First-principles data

the gas-phase dissociative ionization e⁻ + SeCl(NHtBu) → Se(NHtBu)⁺ + Cl + 2 e⁻ by PBE0-D3(BJ)//ωB97X-D3(BJ) (remark: not checked against measurements) -> thermochemical threshold at 0 K 10.37 eV
gas-phase dissociative electron capture by BCl2(CF3COCHCOCF3) yielding CF3COCHCOCF3⁻ and neutral BCl2, hfac: hexafluoroacetylacetonato by PBE0-D3(BJ)//ωB97X-D3(BJ) (remark: not checked against measurements) -> thermochemical threshold at 0 K 1.41 eV
the gas-phase dissociative electron attachment e⁻ + NbF5(PMe3) → NbF4(PMe3)⁻ + F by B2GP-PLYP-D3(BJ)//ωB97X-D3(BJ) (remark: not checked against measurements) -> thermochemical threshold at 0 K 4.56 eV
gas-phase dissociative electron attachment e⁻ + MnCp(CO)2(NCMe) → MnCp(CO)(NCMe)⁻ (rearranged) + CO, NCMe: acetonitrile by r2SCAN-D4//ωB97X-D3(BJ) (remark: not checked against measurements; the double hybrid and the other functionals disagree; a ground state's spin is unsure) -> thermochemical threshold at 0 K 1.01 eV
gas-phase dissociative electron attachment e⁻ + LaH(NEtMe)2 → La(NEtMe)2⁻ + H by r2SCAN-D4//ωB97X-D3(BJ) (remark: not checked against measurements) -> thermochemical threshold at 0 K 2.39 eV
the gas-phase dissociative electron attachment e⁻ + VCpF → VF + Cp⁻ by PBE0-D3(BJ)//ωB97X-D3(BJ) (remark: not checked against measurements) -> thermochemical threshold at 0 K 2.77 eV
gas-phase dissociative ionization e⁻ + MgCp2(OH2) → MgCp(OH2)⁺ + Cp + 2 e⁻ by ωB97M-V//ωB97X-D3(BJ) (remark: not checked against measurements) -> thermochemical threshold at 0 K 8.35 eV
gas-phase ion-pair process e⁻ + WF5(SH) → WF5⁺ + SH⁻ + e⁻ by CCSD(T)//ωB97X-D3(BJ) (remark: not checked against measurements; some of this molecule's thresholds have a large triples correction) -> thermochemical threshold at 0 K 9.18 eV